DFT results

r2SCAN+U predicts that WPrBa2O6 [C2/m] has an electron effective mass m* of 0.83 m0.
r2SCAN predicts that Cu2CaF6 [I4/mmm] has an elastic stiffness constant C11 of 112 GPa, an elastic stiffness constant C12 of 106 GPa, an elastic stiffness constant C13 of 40.6 GPa, an elastic stiffness constant C33 of 225 GPa, an elastic stiffness constant C44 of 16.9 GPa and an elastic stiffness constant C66 of 22.8 GPa.
HSE06 gives GaHfTa2N2 [P63/mmc] a theoretical band-gap energy of 0.00 eV.
r2SCAN+rVV10 gives ZrI4O12 [P4/n] a theoretical band-gap energy of 3.73 eV.
In experiments on Fe2As (P4/nmm), the ordered moment is 1.28 μB (Cu2Sb type, for Fe, site M(I)). r2SCAN gives Fe2As [P4/nmm] a max. atomic-sphere spin moment m_s of 2.94 μ_B.
r2SCAN shifted to the HSE06 gap + SOC gives BiY3O6 [R-3] an E_onset (direct absorption, α = 1/μm) of 3.43 eV, a theoretical absorption edge offset above E_g of 0.02 eV, an E_onset (direct absorption, α = 10/μm) of 3.84 eV, a 589 nm absorption coefficient due to k-conserving transitions of 0.00 per μm and an ideal solar conversion efficiency of a 0.5 micron thick PV cell without phonon-assisted absorption of 1.5 %.
r2SCAN gives Ca2Pt3Si [R-3m] a first-neighbor distance r(Pt–Si) of 2.57 Å and a first-neighbor distance r(Ca–Pt) of 2.97 Å.
r2SCAN gives BaIrO3 [P63/mmc] a ρλ along the worst axis of 92.5 ×10⁻¹⁶ Ω m².